Calculated properties

At the EV93 level, trigonal Hf5ZrC3N3 in P3m1 shows a DOS within ~0.4 eV of E_F of 0.217 states/eV per atom.